Computed values

bare TiO2 anatase (101) surface, intact adsorbed HCl, coverage = 0.86/nm2 by r2SCAN on r2SCAN+rVV10 geometries → adsorption-induced vacuum level shift ΔE_vac (relative to the surface without adsorbate) 0.03 eV
rhombohedral Ga2O3 (space group R-3c), corundum structure, uniaxial tension along [10-10], all other stress components relaxed by DFT-r2SCAN → Ga-O bond length (most elongated bond of this type) under a tensile strain of 0% 2.076 angstrom, Ga-O bond length (most elongated bond of this type) under a tensile strain of 1% 2.093 angstrom, Ga-O bond length (most elongated bond of this type) under a tensile strain of 2.5% 2.120 angstrom, Ga-O bond length (most elongated bond of this type) under a tensile strain of 5% 2.179 angstrom, Ga-O bond length (most elongated bond of this type) under a tensile strain of 7.5% 2.262 angstrom, Ga-O bond length (most elongated bond of this type) under a tensile strain of 8.8% 2.322 angstrom
gaseous O2CH, name: the neutral radical of the formato ligand by binary-encounter-Bethe (BEB) theory on G0W0 levels//ωB97X-D3(BJ) (remark: not checked against measurements) → total EI cross section (15 eV) 0.250 Å², total EI cross section (20 eV) 1.00 Å², total EI cross section (30 eV) 2.56 Å², total EI cross section (50 eV) 4.16 Å², total EI cross section (70 eV) 4.74 Å², total EI cross section (100 eV) 4.92 Å²
(101)-oriented alpha-cristobalite SiO2 with 4.9 Q3 Si-OH surface sites per nm², those unreacted O-H bonds that were held in place (3 per cell) around the step O-SiMe3* + AlMe3 → O-AlMe2* + SiMe4 (earlier: SiMe3(NMe2) binds at O-H and loses NMe2 as HNMe2), 1.6 nm² supercell by finite-field PBEsol (remark: not checked against measurements; each bond is taken as a local mode) → total IR intensity of their stretching modes before the reaction step (electric field normal to the surface) 24 km/mol
amorphous indium-gallium oxide (1:1 In:Ga), O atom (bonded to 3 Ga; 3.40 Å from the defect) at an O vacancy holding two H (charge +2; as one H on metal and a hydroxyl; the missing O was bonded to 3 Ga; nearest metals Ga at 1.9 Å, Ga at 2.0 Å, Ga at 2.4 Å, In at 3.3 Å and Ga at 3.3 Å) by LAK on r2SCAN geometries (remark: such values missed their lab check; a learned potential made the glass) → C_Q(¹⁷O) 5.54 MHz
AlH3(N(CH3)3) adsorbed on Al-terminated Al3Ta(110) precovered with 7.2 CH3 per nm², 1.4 nm² surface supercell by rev-vdW-DF2 (remark: an adsorbed state may be short-lived; the layer has a lower arrangement that the search missed) → longest aluminum-hydrogen bond length in the adsorbate 1.77 angstrom
amorphous In-Ga-Zn-O (In:Ga:Zn = 1:1:2), O atom (bonded to 1 Ga and 3 Zn; 3.41 Å from the defect) at an O vacancy holding one H (charge -1; as H on metal; the missing O was bonded to 2 Ga and 1 Zn; nearest metals Ga at 1.5 Å, Ga at 1.7 Å, Zn at 2.1 Å, Zn at 3.2 Å and Zn at 3.4 Å) by DFT-r2SCAN (remark: such values missed their lab check; a learned potential made the glass; metals trap two of the electrons, and in HSE06 such forms are almost never as stable as charge +1) → C_Q(¹⁷O) -2.11 MHz, quadrupolar asymmetry parameter η_Q 0.61
Br-precovered Mo(321) (7.2 Br per nm²) with adsorbed H2, 1.11 nm² surface supercell by RPBE//rev-vdW-DF2 (remark: the same calculation in rev-vdW-DF2 missed its lab check on clean surfaces) → adsorption energy ΔE_ads (exothermic negative) 0.06 eV
a single In adatom on Ni(100) by RPBE → nearest-neighbor Ni distance at the saddle point of the minimum-barrier hop 2.64 angstrom, saddle-point height over the outermost atom of the clean surface, lowest-energy hopping path 2.29 angstrom, Bader charge at the saddle point of the lowest-barrier hop 0.38 e, abs(m_s) of the adatom from Hirshfeld partitioning, saddle point of the lowest-barrier hop 0.11 Bohr magnetons
sinoite (Si2N2O), complex formed by O on the N site and B incorporated on the Si sublattice, most stable configuration of each charge state by DD-r2SCAN (remark: the pair may not be bound; not checked against measurements) → (0/−2) level relative to the valence band maximum 6.81 eV, linear pressure coefficient of ε(0/-2) − E_VBM 26 meV/GPa, pressure coefficient of the (0/-2) transition level relative to the conduction band, as depth below the CBM 37 meV/GPa
cleavage of bromine from surface-bound MoOBr3, with MoOBr2 and Br both staying adsorbed, on Mo5Si3(110) terminated by silicon by r2SCAN+rVV10//rev-vdW-DF2 (remark: the same calculation in rev-vdW-DF2 missed its lab check; the barrier may be too low, as DFT didn't follow the whole path) → activation energy from the adsorbed reactant 0.25 eV
Si3H8* + F* → SiH3SiH2SiH2* + HF* on the Si-terminated (10-11) surface of hexagonal MoSi2 by harmonic transition-state theory on RPBE//rev-vdW-DF2 (remark: a bond is so stretched that an adsorbate may be little more than its pieces; the surface itself rearranges) → 300 °C reverse rate constant per site at unit coverages, log10(k/s⁻¹) 1.5
Ta (space group Im-3m), N trapped at a vacancy, vacancies in equilibrium, under 1 bar of N2, if no compound forms by PBEsol on rescaled r2SCAN geometries (remark: not checked against measurements) → log10 of the nitrogen solubility (atoms per host atom) at 100 °C -4.0, log10 of the nitrogen solubility (atoms per host atom) at 400 °C -3.6, log10 of the nitrogen solubility (atoms per host atom) at 800 °C -3.4
O-deficient, Y-doped monoclinic HfO2 (P21/c), 6.25% of cation sites holding Y and 1.56% of O sites empty for charge neutrality, ε_xx = ε_yy = +2% referred to the polar phase's (111) plane, this phase's own lowest-energy orientation, one SQS realization, Hf30Y2O63 by DFT-r2SCAN (remark: not checked against measurements) → energy referenced to the polar Pca21 film -11.0 meV per formula unit
amorphous In-Ga-Zn-O (In:Ga:Zn = 5:1:6), O atom (bonded to 1 In and 3 Zn; 3.26 Å from the defect) at an O vacancy with one H 3.2 Å away (charge -1; as H on metal; the missing O was bonded to 1 In, 1 Ga and 1 Zn; the metals nearest to the vacant site are In at 1.7 Å, In at 2.0 Å, In at 2.3 Å, Zn at 2.3 Å and Zn at 3.7 Å) by DFT-r2SCAN (remark: not checked against measurements; a learned potential made the glass; the structure isn't a minimum in HSE06; metals trap two of the electrons, and in HSE06 such forms are almost never as stable as charge +1; without the cell's charged background, about 0.2 eV higher per unit of positive charge; with the core hole its sign may differ) → O 1s binding energy shift in the initial-state approximation, relative to the O mean in the pristine film 0.04 eV, defect-induced initial-state shift in the O 1s binding energy of the same atom -0.19 eV
wurtzite AlN (space group P63mc), Pt incorporated on the Al sublattice, charge -1, spin 1, about Cs symmetry, nucleus: Al with 4 N at 1.82 to 1.90 Å, 3.04 Å from the atom with the most spin, mean of 2 alike by r2SCAN on HSE06 geometries → quadrupole coupling constant C_Q(²⁷Al) -4.99 MHz, Voronoi atomic spin population ρ 0.013 electrons